Computed values

| Compound | Symmetry | Case | Method | Remark | Result |
|---|---|---|---|---|---|
| HfAg3NaTe4 | P-43m, No. 215 | - | PBEsol0 | - | computed smallest direct gap 3.571 eV |
| Sc4SeS2 | R-3m, No. 166 | - | SevenNet-0 (machine-learned potential) | - | enthalpy of formation -1.5 eV atom⁻¹ |
| BaSb3 | P21/c, No. 14 | ε_biax = -3.6% in the (001) plane, all other strains zero | hybrid DFT (HSE06) | - | computed smallest direct gap 0.947 eV; energy difference ΔE with respect to the unstrained lattice 19.13 meV per atom; half-trace of the in-plane stress tensor (compression negative) -2.523 GPa |
| FeCs2F6 | P-3m1, No. 164 | alternating spin-up and spin-down (10-10) planes | hybrid DFT (HSE06) | - | magnetization M 0.1 μB per atom |
| PtZr2S4Se2 | Cm, No. 8 | - | r2SCAN+D3(BJ) | - | directional harmonic mean hole mass ⟨1/mh*⟩⁻¹ 0.506 m_e |
| Sc2AsSb | P63/mmc, No. 194 | - | TM | - | density of states N(E) averaged over approximately EF ± 0.2 eV 0.244 states/eV per atom |
| GaBPAs | R3m | -1.2% biaxial strain in the (0001) plane | DFT (r2SCAN) | without LO-TO splitting | highest Γ-point phonon frequency 718 1/cm |
| HgBa2As2 | Cmc21, No. 36 | ε_biax = -2.4% in the (001) plane, all other strains zero | DFT (r2SCAN) | - | computed E_gap 0.4 eV |
| MnKRbF6 | F-43m, No. 216 | ++−− spin pattern | DFT (PBEsol) | - | magnetization M 0.0 μB per atom |
| CuNb5 | P4/mmm, No. 123 | - | r2SCAN+rVV10 | - | density of states N(E) averaged over approximately EF ± 0.2 eV 0.938 states/eV per atom |
| C50H48N6O2 | P-1 | - | PBE0 | - | computed E_gap 1.8 eV |
| CuAu2Y3Mg3 | P-62m, No. 189 | (11-20) biaxial strain, ε = +1.2% | PET-OMat-S (machine-learned potential) | - | energy difference ΔE with respect to the unstrained lattice 1.397 meV per atom; half-trace of the in-plane stress tensor (compression negative) 0.836 GPa |
| CdAl5 | Pmma, No. 51 | - | r2SCAN+SOC | - | volume per atom 17 A^3/atom |
| Tl5Ag | I4/mcm, No. 140 | - | DFT (PBEsol) | - | wavenumber of the lowest-lying optical phonon at the Brillouin zone centre (negative if imaginary) 18.39 1/cm |
| SrLi2GeSe4 | I-42m, No. 121 | pressurized to 1.5 GPa | DFT (PBEsol) | - | directional harmonic mean hole mass ⟨1/mh*⟩⁻¹ 0.549 m_e; median energy of optical transitions 5.178 eV |
| RbIF | I4/mmm, No. 139 | - | DFT-LDA | - | directional harmonic mean hole mass ⟨1/mh*⟩⁻¹ 0.991 m_e |